DFT results

Li2BeSnSe4 (I-4), at 1.5 GPa by DFT (LDA) → me* 0.28 m_0
rhombohedral Cd1 O3 Sn1 (R-3), at 10 GPa by DFT (r2SCAN) → me* 0.22 m_0
triclinic Al2 C6 Cl10 N2 S4 (P-1) by HSE06+D3(BJ) (remark: doubtful) → me* 2.29 m_0
monoclinic C5 Fe1 O5 (C2/c), +1% biaxial strain in the (001) plane by HISS → me* 3.35 m_0
As2SSe2 (R-3m), -1.2% uniaxial strain along [11-20] by LAK (remark: doubtful) → me* 0.23 m_0
trigonal Ca1 Cl6 Na1 Sb1 (P312) by DFT (PBEsol) → me* 1.13 m_0
rhombohedral ordered Mg0.5Zn0.5Se0.5Te0.5 (R3m) by DFT (PBEsol) → me* 0.10 m_0
orthorhombic Ca1 Pb1 Sr1 (Pnma), +2.4% shear strain between [010] and [001] by DFT (r2SCAN) → me* 0.26 m_0
CO2 (Cmce) by optB86b-vdW → me* 0.74 m_0
orthorhombic O2 Te1 (Ima2), +1.5% shear strain between [001] and [100] by DFT (r2SCAN) → me* 0.54 m_0
rhombohedral ordered Ga0.625Al0.375P (R3m) by DFT (PBEsol) → me* 0.39 m_0
Cs6RbKAu4P4 (Cm) by DFT (PBEsol) → me* 0.38 m_0
triclinic C10H6Cl2N2S2 (P-1) by r²SCAN+rVV10 → me* 0.93 m_0
trigonal ordered Ba0.5Sr0.5SO4 (P-3m1) by DFT (r2SCAN) → me* 0.68 m_0
InGaWO6 (P-31c) by DFT (PBEsol) → me* 1.27 m_0
B7As3Sb4 (R3), -2.4% biaxial strain in the (0001) plane by GLLB-SC → me* 0.32 m_0
AlAu3O6 (P-1) by DFT (PBEsol) (remark: doubtful: it relaxed to a cell whose proportions differ from the given one's by over 8%) → me* 1.23 m_0
C18H12Cl4 (P-1) by TM → me* 0.60 m_0
monoclinic Ag1 F1 O2 Se1 (P21/m) by hybrid DFT (HSE06) → me* 1.06 m_0
wurtzite GaAs by DFT (LDA) → me* 0.03 m_0; vs experimental value: GaAs (phase not stated): electron mass = 0.067 m_e (isotropic)
monoclinic S1 Se2 (P21), -2.4% biaxial strain in the (001) plane by rev-vdW-DF2 (remark: doubtful: it relaxed to a cell whose proportions differ from the given one's by over 8%) → me* 0.33 m_0
tetragonal Ag1 Na2 Se4 V1 (I-42m) by DFT (PBEsol) → me* 1.26 m_0
ZrP2O6H2 (P-3m1) by HLE17 (remark: doubtful) → me* 1.58 m_0
tetragonal ordered Cs0.5K1.5S (P-4m2) by LDA (VWN) → me* 0.34 m_0